First-principles data

With AM05, we obtain for ordered W0.875Mo0.125 (space group C2/m) a theoretical band gap of 0.0 eV. With PET-OMat-S (machine-learned potential), we obtain for TiVO4 (space group Pnc2) (-3% uniaxial strain along [001]) a volume per atom of 10 Å^3/atom. With WC, we obtain for potassium germanium iodide (KGeI3) (space group Pm-3m) a conduction-band effective mass of 0.08 m0. With DFT (PBEsol), we obtain for Fe2AuGa (space group P4/mmm) a volume per atom of 14 Å^3/atom. With DFT (PBE), we obtain for ordered Hf0.5Zr0.5O2 (space group P-4m2) (-0.5% biaxial strain in the (110) plane) an ε_⊥ (normal to the (110) plane) of 0.197 %. With PBE+U, we obtain for GdFeGe2O7 (space group Cmme) a length of lattice vector a of 7.906 angstrom, a b of 13.82 angstrom and a c-axis lattice parameter of 4.787 angstrom. Calculations on a 2D form of TaSnTe4 with DFT (PBE) (remark: without LO-TO splitting) yield a highest phonon wavenumber at q = 0 (without LO–TO splitting) of 173 cm^-1. Calculations on Eu2InAl3 (space group R-3m) with WC yield a net spin moment of 2.4 μB/atom.